r2SCAN meta-GGA gives La2AlGaO6 [P21/c] a formation energy per atom of -3.29 eV/atom.